Crystal & Case & Method & Remark & Initial-state chemical shift of the In 1s binding energy from its mean in the defect-free film [eV] & Initial-state ΔBE(In 1s) vs. the same atom without the defect [eV] \\
\hline
InGaZnO4 quenched into the amorphous state at 270 K ps⁻¹ & In atom (bonded to 4 O; to 6 O without the defect; 3.01 Å from the defect) at interstitial H (charge +1; as a hydroxyl; nearest metals Ga at 2.4 Å, Ga at 2.6 Å, In at 2.7 Å, In at 2.8 Å and Ga at 2.9 Å) & DFT-r2SCAN & not checked against measurements; a learned potential made the glass; without the cell's charged background, about 0.2 eV higher per unit of positive charge; with the core hole its sign may differ & 0.02 & 0.26 \\